Calculated properties

Formula	Space group	Method	Intraband plasma energy at the r2SCAN level [eV]	r2SCAN resistivity of a square wire of width 8 nm at 300 K [μΩ cm]	ρph(77 K) from Ziman's formula with r2SCAN [μΩ cm]	Electron transport lifetime τtr at 300 K (Drude model, r2SCAN) [fs]	Phonon-limited (1/ρ)(dρ/dT) at T = 300 K from r2SCAN [% per K]	Resistivity anisotropy ρ_max/ρ_min (r2SCAN)
Sc3ZnAl7Ge	I4/mmm	r²SCAN	4.35	28.5	2.74	13.8	0.375	3.34